Computed values

Cs (space group Im-3m), +3% equibiaxial strain in (111) by DFT-PBE -> DOS near EF (about ±0.2 eV) 1.262 states/eV per atom, Fermi velocity averaged over the Fermi surface 5.578 10⁵ m/s, direction-averaged in-plane stress σip (positive for tension) 0.085 GPa
Bi3Sb5 (space group R3m) by DFT-PBE (remark: without LO-TO splitting) -> highest Γ-point phonon frequency 141 cm^-1